First-principles data

hexagonal VLiTe$_{2}$ (P-6m2) was studied in LDA (remark: doubtful: it includes the strain energy of another functional's geometry), where its relative energy E$_{rel}$ (reference: P63/mmc ordering) equals 118.2 meV/atom.